Simulation summary

Task: estimate the HSE03 result for tau-MnAl ((110) biaxial strain, ε = -1.6%).
Answer: magnetic moment 1.8 μ_B/atom

Task: estimate the r²SCAN+rVV10 result for NiTa2S2O4 [#8].
Answer: magnetic moment 0.2 μ_B/atom

Q: What does HSE12 give for Co7Ga [#225] (remark: doubtful: the cell isn't fully relaxed)?
A: The magnetic moment is 1.7 μ_B/atom.

Task: estimate the rVV10 result for MnPSe4 [#2].
Answer: magnetic moment 0.4 μ_B/atom

Task: estimate the r²SCAN+rVV10 result for Y3NiLi2Al3 [#189].
Answer: magnetic moment 0.3 μ_B/atom

Task: estimate the HSE06+D3(BJ) result for VPt2S6 [#12].
Answer: magnetic moment 0.1 μ_B/atom

Task: estimate the LDA result for Cr6MnCoSn4 [#107].
Answer: magnetic moment 0.0 μ_B/atom

Q: What does AM05 give for Zr2Co2Au [#71]?
A: The magnetic moment is 0.1 μ_B/atom.

Q: What does optB88-vdW+U+SOC give for Nd2AuZnSi2 [#187] (at 6 GPa)?
A: The magnetic moment is 1.1 μ_B/atom.

Task: estimate the N12 result for ordered CuSn0.5Si0.5O3 [#25] (+2.25% [100]/[010] shear strain) (remark: not the ground state).
Answer: magnetic moment 0.2 μ_B/atom

Q: What does PBEsol+U give for GdSF [P4/nmm]?
A: The magnetic moment is 2.3 μ_B/atom.

Task: estimate the PBEsol+SOC result for CoPdNi4 [P2/m].
Answer: magnetic moment 0.8 μ_B/atom

Q: What does PBEsol give for chi-WCo3 ((10-10) biaxial strain, ε = -1.5%)?
A: The magnetic moment is 0.1 μ_B/atom.

Q: What does r²SCAN+D3(BJ) give for CaMgVI6 [P312] (+2% biaxial strain in the (0001) plane, other dimensions held)?
A: The magnetic moment is 0.3 μ_B/atom.

Q: What does PBEsol+SOC give for Sc2FeRu [P4/mmm]?
A: The magnetic moment is 0.3 μ_B/atom.

Q: What does LDA give for Hf4Fe [#87] (at 6 GPa)?
A: The magnetic moment is 0.0 μ_B/atom.

Task: estimate the WC result for CoNi5 [#123].
Answer: magnetic moment 0.8 μ_B/atom

Task: estimate the RS-DDH result for ordered FrMnBr0.5Cl2.5 [#38] (remark: not the ground state).
Answer: magnetic moment 1.0 μ_B/atom

Task: estimate the optB86b-vdW result for Mn2CoPt [#123].
Answer: magnetic moment 0.7 μ_B/atom

Task: estimate the r²SCAN result for Fe3Si [#139].
Answer: magnetic moment 1.6 μ_B/atom
In experiments on Fe3Si (DO3, Fm-3m), the saturation moment per atom is 1.2 μB (extrapolated to 0 K).

Task: estimate the PBEsol+SOC result for Mn4Co4BiSb3 [#215].
Answer: magnetic moment 1.0 μ_B/atom

Q: What does WC give for FeAu5 [Cmmm]?
A: The magnetic moment is 0.5 μ_B/atom.

Task: estimate the OFR2 result for V2S3Te [P3m1].
Answer: magnetic moment 0.4 μ_B/atom

Task: estimate the PBEsol+SOC result for hexagonal MnCoGe [#194] ((10-10) biaxial strain, ε = +2.4%).
Answer: magnetic moment 1.1 μ_B/atom
Measurements on unstrained MnCoGe (Ni2In type, P63/mmc) find a saturation moment per atom of 0.92 μB (approximate).